{"compound": "VNi5", "space_group": "C2/m", "method": "r2SCAN", "elastic constant C44 [GPa]": 151, "elastic constant C55 [GPa]": 93.3, "elastic constant C66 [GPa]": 144, "elastic constant C15 [GPa]": 40.9, "elastic constant C25 [GPa]": 3.0, "elastic constant C35 [GPa]": -37.6}